We ran r2SCAN meta-GGA on SrCaTi4O10 (P1, triclinic) (-3% biaxial strain in the (100) plane, other dimensions held) and found that its calculated Eg is 3.31 eV.
We ran r2SCAN meta-GGA on CsRbK2Pt2Te4 (C2, monoclinic) (-1% biaxial strain in the (010) plane) and found that its calculated Eg is 1.17 eV.
When Hf2Mn (C2/m, monoclinic) (on the lattice of Hf2Mo) is calculated with HSE12s, the calculated Eg is 0.00 eV.
We ran HSE06 hybrid DFT on ZrIrAs (P-43m, cubic) and found that its calculated Eg is 0.00 eV.
When WFeRu6 (P4/mmm, tetragonal) (+3.38% shear strain between [001] and [110]) is calculated with r2SCAN meta-GGA (remark: not the ground state), the calculated Eg is 0.00 eV.
When YNbSe4 (I41/a, tetragonal) (at 6 GPa) is calculated with GGA-PBEsol, the calculated Eg is 0.00 eV.
When InGaCl6 (C2, monoclinic) is calculated with evGW@r2SCAN, the calculated Eg is 7.09 eV.
When unstrained Al (Fm-3m) is measured, the band gap is 0 eV (a metal, no gap). We ran HSE12s on hcp Al (P63/mmc) (-0.8% uniaxial strain along [0001]) and found that its calculated Eg is 0.00 eV.